DFT results

Al$_{6}$GaN$_{3}$As$_{4}$ (R3m)
functional: r2SCAN+rVV10
remark: doubtful: it includes the strain energy of another functional's geometry
formation energy: -0.49 eV/atom

ordered Ba$_{0.5}$Sr$_{0.5}$Al$_{2}$ (Imm2)
functional: r2SCAN+D3(BJ)+SOC
mean atomic volume: 25.7 Å³ per atom

WC-type MoP, strained +0.75% in shear between [11$\bar{2}$0] and [1$\bar{1}$00]
functional: HSE
minimum optical phonon frequency ω$_{min}$ at the Γ point (imaginary modes negative): 421.2 cm^-1

AlAsO$_{4}$ (F$\bar{4}$3m)
functional: HSE
calculated direct band gap: 6.184 eV

NiSr$_{2}$BaO$_{4}$ (C2/c)
functional: r²SCAN
net magnetization: 0.25 μB/atom

SnZnCdSe$_{4}$ (I$\bar{4}$)
functional: r²SCAN
minimum optical phonon frequency ω$_{min}$ at the Γ point (imaginary modes negative): 58.75 cm^-1
one-third of the trace of the high-frequency dielectric tensor: 6.958
direction-averaged n(0): 2.638

GaNbF6 (Fm-3m)
functional: AM05
mean atomic volume: 23.1 Å³ per atom

pyrochlore Lu2V2O7 (Fd-3m)
functional: r²SCAN
mean atomic volume: 11.0 Å³ per atom

LuNa$_{3}$F$_{6}$ (R3)
functional: r2SCAN+SOC
formation energy: -3.52 eV/atom

TaRb$_{2}$F$_{4}$ (Fmmm)
functional: PET-OMat-S (machine-learned potential)
remark: doubtful: the cells may differ in a second way, such as a distortion that only some of them made, so their differences needn't come from the stated change
highest zone-center phonon frequency of the computed cell: 392.9 cm^-1

In3GaB2As6 (P3m1)
functional: r2SCAN+D4
mean atomic volume: 22.2 Å³ per atom

Mg$_{3}$Pb$_{4}$Se$_{2}$Te$_{5}$ (R3m)
functional: AM05
remark: doubtful: it includes the strain energy of another functional's geometry
formation energy: -0.50 eV/atom

Mg2MnI6 (C2/m)
functional: r2SCAN+rVV10
minimum optical phonon frequency ω$_{min}$ at the Γ point (imaginary modes negative): 45.43 cm^-1

YCa$_{2}$Ba (P4/mmm)
functional: GGA-PBEsol
Debye temperature from elastic constants: 175.6 K

SnTiZnMgO$_{6}$ (R3)
functional: GGA-PBEsol
hole effective mass (harmonic mean over directions): 1.474 m₀
Hill shear modulus: 60.82 GPa
Young's modulus E in the Hill approximation: 161.2 GPa
elastic stiffness coefficient c$_{11}$: 290.8 GPa
elastic stiffness coefficient c$_{12}$: 136.8 GPa
elastic stiffness coefficient c$_{13}$: 84.99 GPa

TlBr$_{2}$I (P6$_{3}$/mmc)
functional: GGA-PBEsol
mean atomic volume: 47.6 Å³ per atom